Simulation summary

wurtzite zinc(II) oxide, complex formed by a Li interstitial defect and Li replacing Zn, charge 0, Cs symmetry, local vibrational mode: the 8th highest of 8, in a phonon gap; r²SCAN (remark: the structure may be metastable in r2SCAN); fractional contribution to the mode's kinetic energy from the defect lithium atom whose nearest oxygen neighbour is closer 0.14; fraction of the mode's kinetic energy on a Zn atom 2.56 Å from the defect's Li atom (largest fraction among 4 such atoms) 0.10; squared amplitude of the normalized mass-weighted eigenvector on a Zn atom 2.56 Å from the defect Li, 2nd largest of 4 such values 0.09; mode kinetic energy fraction on the defect Li with the longer nearest-neighbor Li–O distance 0.08; fraction of the mode's kinetic energy on a Zn atom 2.56 Å from the defect's Li atom (3rd largest fraction among 4 such atoms) 0.05; 4th largest fractional contribution to the mode kinetic energy among the 4 Zn neighbours 2.56 Å away from the Li of the defect 0.05
bixbyite indium(III) oxide, As replacing O, M_tot = 0 μ_B at q = +3, M_tot = 1 μ_B at q = +2, metastable state at q = +3; DD-r²SCAN (remark: it has rearranged away from the named sites; one charge is never the lowest (negative U)); ΔQ (+3/+2) 6.97 amu^½ Å; maximum atomic displacement between charge states +3 and +2 1.06 angstrom
tantalum mononitride [P6̄2m], Al diffusion by exchange with a vacancy, on the Ta sublattice, in a pair with one Ta vacancy; RPBE on r²SCAN geometries (remark: the same calculation in r2SCAN missed its lab check; may not be converged with the cell's size); diffusion activation energy at constant vacancy concentration 3.79 eV
silicon-I, complex formed by an O interstitial defect and a Zn substitutional, M_tot = 0 μ_B at q = 0, M_tot = 1 μ_B at q = -1, metastable state at q = 0; HISS + one-dimensional multiphonon theory with HSE06 coupling (remark: from an extrapolated curve; such values missed their lab check badly, and real capture can be far faster); direct multiphonon electron capture cross-section at 300 K, charge state 0 1.1e-14 cm²
gaseous Co(CO)(NO)(py), name: carbonyl(nitrosyl)(pyridine)cobalt; binary-encounter-Bethe (BEB) theory on G0W0 levels//ωB97X-D3(BJ) (remark: not checked against measurements; spin-contaminated); peak total electron-impact ionisation cross-section 23.8 Å²; electron ionization (EI) cross-section peak energy 88 eV
first intermediate in the aqueous cleavage of the Ti-N bond of Ti(OH)3-NHTi(OH)3 (a cluster model of the oxidised surface of a nitride of Ti) by oxalic acid, 3 further explicit waters, etchant at 1 mol/L, a path on which the metal first binds the new group; at this point: with the bond whole and a new group other than water on the metal; ωB97M-V/SMD//B3LYP-D4; WBI of the Ti–N bond to the leaving group 0.46
4H-SiC [P63mc], N on C's site next to Si on C's site, 4H polytype, charge 0, spin 1/2, on the hexagonal site of C and the quasi-cubic site of C, about Cs symmetry, nucleus: Si with 4 C at 1.88 Å, 4.92 Å from the atom with the most spin; HSE (remark: this charge is never the stable one; the isotropic part lacks core polarization); A_iso(²⁹Si) -35.4 MHz; anisotropic part b of the silicon-29 hyperfine interaction (where A∥ = a + 2b) -0.03 MHz
CHCHCHCHCCHCH on (010)-oriented NiSi with a mixed Ni/Si terminating layer (crystal axes chosen so that b < a < c); rev-vdW-DF2; smallest bond length between C of the adsorbate and Si of the surface 1.87 angstrom; maximum C-C bond length within the adsorbate 1.49 angstrom
hydroxylated α-Al₂O₃ (0001) with a bridging OH density of 15.3 nm⁻², reaction O-H* + O-Zr(NEtMe)3* → (O)2Zr(NEtMe)2* + HNEtMe (later ligand exchange; following O-H* + Zr(NEtMe)4 → O-Zr(NEtMe)3* + HNEtMe; the grafted Zr is bonded to one O and two OH of the surface), simulation box cross-sectional area: 1.37 nm2; r²SCAN+rVV10 (remark: so low a frequency is only rough); lower bound on the imaginary barrier frequency ω‡ 198 cm^-1
titanium [P6₃/mmc], Ir diffusing interstitially; r²SCAN (remark: not checked against measurements; activation energies built on it missed their lab check); 3D migration barrier 0.39 eV
molybdenum [Im3̄m], interstitial-interstitial B–C complex, 108-atom host supercell; r²SCAN (remark: not checked against measurements; the interaction reaches far, so further shells and periodic images may matter); Eb of the most stable configuration found (Eb > 0 for attraction) 0.405 eV
adsorbed Co(CH₂CHCH₂)(CO)₃ splitting into adsorbed Co(CO)₃ and adsorbed CH₂CHCH₂ on the Si-terminated (111) facet of CoSi₂, precovered with 5.4 CH₃ nm⁻², slab area 1.49 × 10⁻¹⁴ cm² per cell; RPBE//rev-vdW-DF2 (remark: the barrier may be far too high, as the path may not begin at the reactant's lowest pose; the surface itself rearranges; a lower path may have been missed); transition-state energy referenced to the vapor-phase reactant 1.70 eV
clean ZrN(100) surface with an adsorbed Re_5 cluster, lowest total energy among the structures sampled, no cluster-surface reaction; GGA-PBEsol (remark: the same calculation in r2SCAN+rVV10 missed its lab check); binding energy per atom relative to isolated adatoms (positive = bound) 1.89 eV; binding energy of one atom to the rest of the adsorbed cluster, relative to an isolated adatom (positive if bound) 2.64 eV; formation energy per atom with respect to bulk metal 2.07 eV; mean adsorption energy per atom relative to free atoms (positive = exothermic) 6.71 eV; dissociation energy into adsorbed 3-atom and 2-atom clusters 4.22 eV
amorphous phase of In-Ga-Zn-O with 1:2:1 cation stoichiometry, O atom (bonded to 1 In, 2 Ga and 1 Zn; 2.97 Å from the defect) at an O vacancy (charge +2; the missing O was bonded to 1 In, 1 Ga and 1 Zn; nearest metals Zn at 2.4 Å, Ga at 2.8 Å, In at 2.9 Å, Ga at 3.1 Å and Ga at 3.2 Å); HSE06 on r²SCAN geometries (remark: such values missed their lab check; a learned potential made the glass; the sign means little, as η is near 1); ¹⁷O NMR quadrupolar coupling parameter C_Q -2.68 MHz
rutile germania [P4₂/mnm], W replacing Ge, charge state +1, 1 unpaired electron, free-carrier scattering neglected, defect concentration 1×10²⁰ cm⁻³, directionally averaged; HSE06 (partly with r²SCAN force constants) + T-matrix and Boltzmann transport (remark: the same calculation in r2SCAN missed its lab check on dopants that give free carriers; the defect's scattering is probably a little low; leaves out scattering by the defect's spin or reorientation); lattice contribution to the thermal conductivity at 200 K 62.3 W/m·K; lattice contribution to the thermal conductivity at 400 K 29.7 W/m·K; lattice contribution to the thermal conductivity at 600 K 19.8 W/m·K
hydrogen interfacial diffusion at the coincidence-lattice interface of Cu(111) against Si₃N₄(0001) in its β phase, 9:1 heterointerface supercell, azimuthal angle 0°, misfit strain of -0.3% and -0.3% accommodated in Si₃N₄; RPBE (remark: the same calculation in r2SCAN missed its lab check; an idealized interface); total activation energy for diffusion along [1̄01] 0.67 eV; total activation energy for diffusion along [12̄1] 0.67 eV; activation energy difference relative to bulk diffusion, along the easiest direction 0.36 eV; difference between grain-boundary and bulk activation energies plus segregation energy (lowest-barrier direction) -0.17 eV
Si2N2O [Cmc21], Al on Si's site next to P on Si's site, charge +1, spin 1/2, about C1 symmetry, nucleus: Si with 1 O at 1.61 Å and 3 N at 1.70 to 1.77 Å, 1.77 Å from the atom with the most spin; HSE (remark: the isotropic part lacks core polarization); A_iso(²⁹Si) 25.8 MHz; anisotropic part b of the silicon-29 hyperfine interaction (where A∥ = a + 2b) -0.21 MHz
(Sc, H)-codoped Pbcn Hf₀.₅Zr₀.₅O₂ with 6.25% of the cations replaced by Sc and 3.12% of the anions by H, fully relaxed, single Hf₁₅Zr₁₅Sc₂O₆₂H₂ SQS; GGA-PBEsol (remark: not checked against measurements); pseudocubic lattice parameter, shortest axis 4.951 angstrom; intermediate-length cell edge in the pseudocubic setting 5.193 angstrom; maximum pseudocubic lattice parameter 5.673 angstrom
a-InGaZnO₄ (6.9 OH/nm²), band of the O-H stretch of OH bonded to Ga and In (one mode per cell) at the reacting site after the step O-SiH2(NHtBu)* + H2O → O-SiH2(OH)* + tBuNH2 (earlier: SiH2(NHtBu)2 binds at O-H and loses NHtBu as tBuNH2), computational cell 1.2 nm² in area; GGA-PBEsol (remark: one small patch, and a learned potential made the glass; the product may have lower forms); average interatomic distance in the bonds that stretch 0.977 angstrom
GaN (0001) bearing three Cl atoms for each four Ga atoms of the top layer, recoil ejection of GaCl from the surface, kick along the outward surface normal applied to GaCl as a unit, bridging ligands included, 3 Ga-N, 1 Ga-Cl and 1 Cl-Ga surface bonds, Ga 2.12 Å beneath the topmost atom, 1.05 nm² supercell, T = 0 K; r²SCAN (remark: on a coarse k-mesh that may miss the band edges); calculated band gap Eg of the slab prior to recoil 2.65 eV
Si₀.₅Ge₀.₅(100) with OH at each dimer's Si site and H at its Ge site, arranged on alternate sides of the dimer row, band of the bend of GeH bonded to Ge and two Si (2 modes per cell) at the reacting site after the step O-H* + Hf(NMe2)4 → O-Hf(NMe2)3* + HNMe2, computational cell 1.2 nm² in area; r²SCAN+rVV10 (remark: not checked against measurements; one random arrangement of the alloy; the product may have lower forms); absolute IR intensity A per cell (E-field perpendicular to the surface) 0.5 km/mol
reaction 9 Cu(acac)2(g) + 22 Al(CH3)3(g) → Cu9Al4(s) + 18 Al(acac)(CH3)2(g) + 30 CH3(g), acac: acetylacetonate; optB88-vdW//rev-vdW-DF2 (remark: this method missed its lab check, putting depositions too far uphill); reaction energy without zero-point or thermal corrections 3.49 eV; Gibbs free energy change at 200 °C for gaseous reactants and products each at 1 bar -7.74 eV; Gibbs free energy change at 300 °C for gaseous reactants and products each at 1 bar -9.64 eV; Gibbs free energy change at 400 °C for gaseous reactants and products each at 1 bar -11.54 eV
transition state of the gas-phase abstraction Mo((CH3)3CN)2Cl2 + H → Mo(CH3C(CH2)(CH3)N)((CH3)3CN)Cl2 + H2, doublet PES; ωB97X-D3(BJ); bond-breaking C···H distance 1.41 angstrom; Mayer bond order of the scissile carbon–hydrogen bond 0.42; forming-bond distance r(H–H) 0.92 angstrom; forming H···H Mayer bond order 0.57
amorphous phase of In-Ga-Zn-O with 3:2:1 cation stoichiometry, O atom (neighbours Ga at 1.82 Å (which has 4 O), In at 2.11 Å (5 O), In at 2.12 Å (6 O); 2.75 Å from the defect) at an O vacancy (charge +2; the missing O was bonded to 1 In and 2 Ga; nearest metals In at 2.2 Å, Ga at 2.4 Å, Ga at 3.2 Å, In at 3.7 Å and Ga at 3.8 Å), broadening width 1 eV, energies corrected to reproduce the experimental peak in ZnO; r²SCAN with half a core hole (remark: such values missed their lab check; a learned potential made the glass); onset energy of the oxygen K-edge NEXAFS spectrum at the 0.25 Mb level 531.82 eV; normalized first moment of the O K-edge XAS spectrum over 528–548 eV 538.71 eV; oxygen K-edge absorption peak energy (1st of 3 peaks) 534.2 eV; energy of the 2nd of 3 maxima in the oxygen K-edge X-ray absorption spectrum 535.9 eV; energy position of peak 3 of 3 in the O K-edge absorption spectrum 541.0 eV
gaseous BMe3(SMe2), name: (dimethyl sulfide)trimethylboron; binary-encounter-Bethe (BEB) theory on Hartree-Fock orbitals with an ωB97M-V threshold (remark: not checked against measurements); electron ionization (EI) cross-section peak energy 72 eV
rhombohedral BTO, Mn replacing Ti; r²SCAN with HSE06 band edges (remark: less sure for a partly filled d or f shell; a charge may not be stable; the host's gap is unsure; this method missed its lab check); (+2/+1) charge transition level above the VBM 0.71 eV; (+2/+1) charge transition level below the CBM 3.25 eV; (+1/0) charge transition level above the VBM 0.83 eV; (+1/0) charge transition level below the CBM 3.13 eV; (0/−1) charge transition level above the VBM 2.28 eV; (0/−1) charge transition level below the CBM 1.68 eV
a-GaZnO (Ga:Zn = 2:1), O atom (bonded to 2 Ga and 1 Zn; 2.48 Å from the defect) at interstitial H (charge +1; as a hydroxyl; nearest metals Ga at 2.4 Å, Ga at 2.4 Å, Ga at 2.6 Å, Ga at 2.9 Å and Ga at 2.9 Å); HSE06 on r²SCAN geometries (remark: such values missed their lab check; a learned potential made the glass; includes a lasting rearrangement of the glass); ¹⁷O NMR quadrupolar coupling parameter C_Q 6.15 MHz
bare GaAs(110), etch step SOCl2(g) → Cl (on 1 Ga) + SOCl (on 1 As) (SOCl2 breaking its S-Cl bond), 1.35 nm² cell; rev-vdW-DF2//r²SCAN+rVV10 (remark: not checked against measurements); binding energy of the reactant to the surface (negative if bound) -0.54 eV; energy of the product state with respect to the non-interacting reactants -1.59 eV
Si at the Σ5 (210)[001] symmetric tilt grain boundary in fcc Ir, substituting for Ir 0.7 Å from the boundary plane, one solute atom per 0.83 nm²; r²SCAN (remark: this method missed its lab check; the solute relaxes over 1 Å off that site); segregation energy from substitutional solution in bulk iridium (negative when the solute is bound) -0.32 eV
amorphous Ga2O3, O atom (bonded to 3 Ga; 3.61 Å from the defect) (the higher in shift of 2 such) at interstitial H (charge -1; as a hydroxyl; nearest metals Ga at 2.4 Å, Ga at 2.6 Å, Ga at 3.0 Å, Ga at 3.4 Å and Ga at 3.4 Å); r²SCAN (remark: not checked against measurements; a learned potential made the glass; metals trap two of the electrons; includes a lasting rearrangement of the glass; without the cell's charged background, about 0.2 eV higher per unit of positive charge; with the core hole its sign may differ); initial-state chemical shift of the O 1s binding energy from its mean in the defect-free film 0.48 eV; change in the atom's initial-state O 1s binding energy on introducing the defect -0.11 eV
single V atom on suspended graphene with a hexavacancy (one C6 ring missing) whose 6 rim atoms are each saturated with one F; r²SCAN+rVV10 (remark: not checked against measurements; leaving the opening costs more; a lower state that displaces an atom of the sheet isn't counted); penetration barrier through the sheet from the most stable site 0.66 eV
diamond-cubic germanium [Fd3̄m], complex formed by a Si substitutional and a Si substitutional, at the measured lattice, charge 0, D3d symmetry, local vibrational mode: the highest of 3, shared by the defect's Si and Si; HSE; harmonic wavenumber for a supercell of 64 lattice sites with single-k-point sampling 461 cm^-1